## TaNb7O12 (R3)
DFT-HSE06 results
energy of mixing from Nb2O3 and Ta2O3 in the R-3 structure: -21.52 meV/atom